First-principles data

When B₂FeMn₅Ti₂ in P4/mbm is calculated with DFT (r2SCAN), the heat of formation is -0.29 eV atom⁻¹.
When B₈CuO₁₆Tb₂ in P2₁/c is calculated with r2SCAN+U, the heat of formation is -2.83 eV atom⁻¹.